DFT results

[DFT-r2SCAN] triclinic MgNi3O7 in P-1, no. 2: V/N = 9.0 Å^3/atom